Q: What does PBE0-D3(BJ) on r²SCAN+rVV10 geometries give for the reaction Si-O + NH3 → Si-NH2 + H-O of one molecule with one Si-O bond in amorphous-phase MgSiO3 (at one 1.65 Å bond picked for a low transition state, with the attacked Si bonded to 4 O, and the leaving O to 1 Si and 2 Mg at angles of 93° and 113° to the bond) (remark: not checked against measurements; a learned potential made the glass; other bonds change too; the search is unsure in glasses with a metal)?
A: The energy of the pre-reaction complex relative to the gas-phase molecule and the bare glass is -1.05 eV.